DFT results

Formula & Symmetry & System & Method & Remark & Result \\
\hline
a-In-Ga-O (In:Ga = 1:1) containing an H_i defect & - & averaged over sites & HSE06 + transition-state theory with r2SCAN prefactors & a learned potential made the glass; not checked against measurements & log10 of the lowest-barrier hop's rate per second (charge +1, the proton moves to another O, at 100 °C) 4.3; log10 of the lowest-barrier hop's rate per second (charge +1, the proton moves to another O, at 250 °C) 6.8; log10 of the lowest-barrier hop's rate per second (charge +1, the proton moves to another O, at 400 °C) 8.0 \\
Mg-substituted m-phase HfO$_{2}$ (P21/c) with a Mg cation fraction of 3.12% and a compensating O-vacancy fraction of 1.56% & - & in-plane lattice fixed to the polar phase's (111) plane at 0% biaxial strain, most stable orientation of this phase, one Hf$_{31}$MgO$_{63}$ special quasirandom structure & r2SCAN & not checked against measurements; the monoclinic phase is strongly distorted & energy relative to the polar Pca21 film 23.7 meV per formula unit \\
loss of one H atom from adsorbed Ti(NH)F$_{3}$ to the N/Ti-terminated TiN(100) surface, leaving TiNF$_{3}$* and H* & - & - & RPBE//rev-vdW-DF2 & this method puts whole depositions too far uphill & reaction energy (each species adsorbed separately) 0.87 eV \\
SrHg$_{2}$In$_{2}$ & I4/mmm, No. 139 & structure optimized with r2SCAN & r2SCAN with spin–orbit coupling + Boltzmann transport with a constant mean free path & not checked against measurements & transverse orbital magnetoresistance Δρ/ρ (averaged over three axes, with field times mean free path at 100 T nm) 1.8 %; transverse orbital magnetoresistance Δρ/ρ (averaged over three axes, with field times mean free path at 1000 T nm) 55 %; longitudinal orbital magnetoresistance Δρ/ρ (averaged over three axes, with field times mean free path at 100 T nm) 0.50 %; longitudinal orbital magnetoresistance Δρ/ρ (averaged over three axes, with field times mean free path at 1000 T nm) 12 % \\